Computed values

According to PBEsol + Boltzmann transport with a constant relaxation time, orthorhombic BaSi (Cmcm) (r2SCAN-relaxed structure, c < a < b) (remark: the same calculation in r2SCAN missed its lab check on Hall coefficients for a constant mean free path; the mean Hall coefficient's sign depends on the scattering that is assumed; so anisotropic that a polycrystal's value can lie far from the mean) has an ordinary Hall coefficient R0 at 295 K in a weak field parallel to a (negative for electron-like carriers) of -32.7 ×10⁻¹⁰ m³/C, an ordinary RH at 295 K (H ∥ b, low-field limit, negative if electron-like) of 51.4 ×10⁻¹⁰ m³/C, a low-field ordinary RH (295 K, H ∥ c) of -14.7 ×10⁻¹⁰ m³/C and a direction-averaged ordinary low-field Hall coefficient RH at 295 K (negative for electrons) of 1.32 ×10⁻¹⁰ m³/C.
At the LAK + Boltzmann transport with a constant mean free path level, SrNi2P4 (Fddd) (r2SCAN structure, axes a < b < c) (remark: the same calculation in r2SCAN missed its lab check) shows an ordinary Hall coefficient R0 at 295 K in a weak field parallel to a (negative for electron-like carriers) of 0.692 ×10⁻¹⁰ m³/C, an ordinary RH at 295 K (H ∥ b, low-field limit, negative if electron-like) of -4.92 ×10⁻¹⁰ m³/C, a low-field ordinary RH (295 K, H ∥ c) of 1.15 ×10⁻¹⁰ m³/C and a direction-averaged ordinary low-field Hall coefficient RH at 295 K (negative for electrons) of -1.03 ×10⁻¹⁰ m³/C.